Simulation summary

monoclinic hafnium dioxide, Hf-site Ag (Ag_Hf), total magnetic moment 1 μB for q = 0 and 0 μB for q = -1 / HSE (remark: one charge is never the lowest (negative U); from an extrapolated curve; such values missed their lab check) / E_rel (q = 0, from the q = -1 geometry) 1.23 eV / S (q = 0, from the q = -1 geometry) 38